At the r2SCAN+U level, NaTl2CuF8 in P-1 shows an electric field gradient (EFG) Vzz at sodium nuclei of -1.36 ×10²¹ V/m², an asymmetry parameter of the electric field gradient at Na of 1, a Na quadrupolar coupling constant CQ (absolute value) of 3.41 MHz, a highest Na NQR frequency of 1.97 MHz, an electric field gradient (EFG) Vzz at thallium nuclei of 6.25 ×10²¹ V/m² and an asymmetry parameter of the electric field gradient at Tl of 0.65.
According to r2SCAN+rVV10, Cs2MgZnP2 in Ibam has an electric field gradient (EFG) Vzz at cesium nuclei of 2.24 ×10²¹ V/m², an asymmetry parameter of the electric field gradient at Cs of 0.70, a Cs quadrupolar coupling constant CQ (absolute value) of 0.186 MHz, a highest Cs NQR frequency of 0.038 MHz, an electric field gradient (EFG) Vzz at magnesium nuclei of 0.83 ×10²¹ V/m² and an asymmetry parameter of the electric field gradient at Mg of 0.47.
At the r²SCAN level, manganese nickel carbide (Mn₂₂NiC₆) in Fm3̄m shows an electric field gradient (EFG) Vzz at nickel nuclei of 0.34 ×10²¹ V/m², an asymmetry parameter of the electric field gradient at Ni of 0.23, a Ni quadrupolar coupling constant CQ (absolute value) of 1.32 MHz, a highest Ni NQR frequency of 0.668 MHz, an electric field gradient (EFG) Vzz at carbon nuclei of 0.65 ×10²¹ V/m² and an asymmetry parameter of the electric field gradient at C of 0.27.
According to r²SCAN, Zr4RhBi2 in I4/mcm has an electric field gradient (EFG) Vzz at bismuth nuclei of 16.1 ×10²¹ V/m², an asymmetry parameter of the electric field gradient at Bi of 0.48, a Bi quadrupolar coupling constant CQ (absolute value) of 165 MHz and a highest Bi NQR frequency of 26.9 MHz.
At the r2SCAN+rVV10 level, C₉H₁₂Br₂CuN₄O₃ in P1̄ shows an electric field gradient (EFG) Vzz at copper nuclei of -12.4 ×10²¹ V/m², an asymmetry parameter of the electric field gradient at Cu of 0.86, a Cu quadrupolar coupling constant CQ (absolute value) of 65.8 MHz and a highest Cu NQR frequency of 36.8 MHz.
According to r²SCAN, Pd7AgP2 in I4/mmm has an electric field gradient (EFG) Vzz at silver nuclei of 0.31 ×10²¹ V/m², an asymmetry parameter of the electric field gradient at Ag of 0.00 and an electric field gradient (EFG) Vzz at phosphorus nuclei of 0.04 ×10²¹ V/m².
At the r²SCAN level, Ac2MnSbS6 in P21/c shows an electric field gradient (EFG) Vzz at manganese nuclei of 1.77 ×10²¹ V/m², an asymmetry parameter of the electric field gradient at Mn of 0.39, a Mn quadrupolar coupling constant CQ (absolute value) of 14.1 MHz, a highest Mn NQR frequency of 4.11 MHz, an electric field gradient (EFG) Vzz at actinium nuclei of -12.7 ×10²¹ V/m² and an asymmetry parameter of the electric field gradient at Ac of 0.39.
At the r²SCAN level, the W-Cr-Mn compound WCrMn in Imma shows an electric field gradient (EFG) Vzz at tungsten nuclei of -4.94 ×10²¹ V/m², an asymmetry parameter of the electric field gradient at W of 0.71, an electric field gradient (EFG) Vzz at chromium nuclei of 2.06 ×10²¹ V/m², an asymmetry parameter of the electric field gradient at Cr of 0.82, a Cr quadrupolar coupling constant CQ (absolute value) of 7.48 MHz and a highest Cr NQR frequency of 4.13 MHz.